Calculated properties

With MACE-MPA-0 (machine-learned potential), we obtain for the (10-10) facet of hexagonal KSrBi (P6_3/mmc, hexagonal) (15.3 Å film) an E_surf of 0.63 J/m2.
Calculations on a manganese-for-tungsten substitution (Mn_{W}) in monoclinic BaW2O6 (C2/m, monoclinic) (1 in 8) with r²SCAN+rVV10 yield a total magnetic moment per cell of 5 Bohr magnetons and a maximum atom-resolved spin moment of 4.199 Bohr magnetons.
Calculations on Sb substituting for Mn in MnCo2Ge (Fm-3m) (1 in 8) with DFT-PBEsol yield an energy of substitution of 2.08 eV.
Calculations on Be2FeRuSi2 (Amm2) with DFT (r2SCAN) yield a theoretical density of 6.139 g/cm3, a mean nearest-neighbour (NN) spacing of 2.376 Å, an average nearest-neighbor distance around Ru (CN = 10) of 2.416 Å and an average nearest-neighbor distance around Fe (CN = 10) of 2.411 Å.
Calculations on a neutral nitrogen monovacancy (V_{N}) (site 4 of 6) in monoclinic Mg3Y2Si3N8 (Pm, monoclinic) (32-atom cell) with BEEF-vdW yield a calculated widest DOS gap near the Fermi level E_F of 0.624 eV and a calculated energy gap between occupied and unoccupied states of 0.000 eV.
Calculations on monoclinic Sc2RuGeSi (C2/m, monoclinic) with DFT-PBEsol yield a lowest zone-centre optic mode frequency (negative when imaginary) of 105.8 cm-1.
With DFT (LDA), we obtain for the (100) facet of monoclinic LiVF6 (C2/m, monoclinic) (11.3 Å film) (remark: doubtful: it includes the strain energy of another functional's geometry) an E_surf of 0.17 J/m2.
With DFT-PBEsol, we obtain for a zinc-for-silicon substitution (Zn_{Si}) in hexagonal Mn2Ni3Si (P6_3/mmc, hexagonal) (1 in 6) an average DOS within approximately ±0.4 eV of the Fermi level of 0.707 states/eV per atom, a spin polarisation near the Fermi level of -23.96 %, a total magnetic moment per cell of 47.8 Bohr magnetons and a maximum atom-resolved spin moment of 3.507 Bohr magnetons.
Calculations on a sodium-for-zirconium substitution (Na_{Zr}) in 1T-ZrTe2 (P-3m1, trigonal) (1 in 9) with r²SCAN+D3(BJ) yield an average DOS within approximately ±0.4 eV of the Fermi level of 0.342 states/eV per atom.
With hybrid DFT (HSE06), we obtain for hexagonal Hf4AuC2P (P-6m2, hexagonal) an average DOS within approximately ±0.2 eV of the Fermi level of 0.319 states/eV per atom.
Calculations on the neutral boron interstitial (B_{i}) in trigonal Mg3RhAl3Si2 (P31m, trigonal) (54-atom cell) with LAK yield an average DOS within approximately ±0.4 eV of the Fermi level of 0.283 states/eV per atom.
With vdW-DF-cx, we obtain for a sheet of PbO (P63mc) (4 layers) (remark: doubtful) a VBM depth below vacuum of 3.89 eV.
With HSE03, we obtain for Ni substituting for Ge in MgLa2GeO6 (R-3) (1 in 4) a calculated energy gap between occupied and unoccupied states of 3.059 eV.
With PET-OMat-S (machine-learned potential), we obtain for the (0001) surface of Ag7Cu2 (R-3) (13.6 Å film) an E_surf of 0.71 J/m2.
With DFT (LDA), we obtain for the (010) facet of orthorhombic UFeSi (Pnma, orthorhombic) (7.7 Å film) an average DOS within approximately ±0.2 eV of the Fermi level of 1.651 states/eV per atom.
Calculations on ZrS (P4/nmm) with GFN1-xTB (tight binding) yield an average DOS within approximately ±0.4 eV of the Fermi level of 3.296 states/eV per atom.
Calculations on the (010) facet of monoclinic MgCd2Zn2S5 (Cm, monoclinic) (3.9 Å film) with HISS+SOC yield an E_vac − E_CBM of 3.10 eV.
Calculations on Sc4Sb2PS (Cmmm) with LAK (remark: doubtful: it includes the strain energy of another functional's geometry) yield a formation energy per atom of -1.24 eV per atom.
Calculations on the (101) facet of tetragonal NbPt3Al2 (P4/mmm, tetragonal) (10.9 Å film) with HSEsol+SOC yield an average DOS within approximately ±0.2 eV of the Fermi level of 0.346 states/eV per atom.
Calculations on monoclinic Ti2SeS5 (Pm, monoclinic) with HSE06+D3 yield a mean shortest distance from S to any other atom of 2.215 Å and a mean shortest distance from Se to any other atom of 2.165 Å.
Calculations on a neutral Sc-on-Y antisite (site 3 of 3) in Y3Sc2GaN6 (Cm) (36-atom cell, from the pure elements) with r²SCAN+rVV10 yield an E_form of -0.33 eV.
With HISS, we obtain for monoclinic Nb4AsP3 (Cm, monoclinic) (remark: doubtful: the average over energy may be far from the value at the Fermi level itself, and can even change the other way) an average DOS within approximately ±0.4 eV of the Fermi level of 0.137 states/eV per atom.
Calculations on the (11-20) facet of rhombohedral Mg4PtSi2 (R-3m, rhombohedral) (11.0 Å film) with MVS yield an average DOS within approximately ±0.2 eV of the Fermi level of 0.398 states/eV per atom.
With DFT-PBEsol, we obtain for the (11-20) facet of rhombohedral MgCdZn2Te4 (R3m, rhombohedral) (6.6 Å film) an E_surf of 0.32 J/m2.
Calculations on the (001) surface of Ag3Cu (P4/nmm) (15.3 Å film) with r²SCAN+SOC yield a work function φ of 4.14 eV.
With DFT (r2SCAN), we obtain for the neutral hydrogen interstitial (H_{i}) in trigonal Na2Nb2Se3S (P3m1, trigonal) (32-atom cell, from the pure elements) an E_form of 0.78 eV.
Calculations on a neutral Pd vacancy in Y3RhPd2InSn2 (Cm) (27-atom cell) with DFT (r2SCAN) yield an average DOS within approximately ±0.4 eV of the Fermi level of 0.505 states/eV per atom.
Calculations on C substituting for Ge (site 6 of 8) in Ge4Si3 (Cm) (1 in 24) with DFT (r2SCAN) yield an a of 16.97 Å, a unit-cell parameter b of 3.905 Å, a cell parameter along the c axis of 9.521 Å, a doped-site bond distance d_avg, averaged over the 4 nearest neighbours of 2.063 Å and a volume change per atom of -2.900 %.
With DFT-PBEsol, we obtain for the (110) facet of tetragonal Ti5Co3Al2 (P4/mmm, tetragonal) (4.0 Å film) a net spin moment of 0.11 μ_B/atom.
Calculations on an antimony-for-titanium substitution (Sb_{Ti}) in monoclinic HfTiSe4 (P2/m, monoclinic) (1 in 4) with MACE-MPA-0 (machine-learned potential) (remark: doubtful: it includes the strain energy of another functional's geometry) yield an energy of substitution of 3.13 eV.
With r²SCAN-L, we obtain for an antimony-for-lead substitution (Sb_{Pb}) (site 3 of 5) in monoclinic Pb5SnS2Te4 (Pm, monoclinic) (1 in 10) (remark: doubtful: it includes the strain energy of another functional's geometry) an energy of substitution of 1.66 eV.
Calculations on the (110) surface of Sc2IrAl (P4/mmm) (7.0 Å film) with r²SCAN+rVV10 (remark: doubtful: it includes the strain energy of another functional's geometry) yield an E_surf of 1.74 J/m2.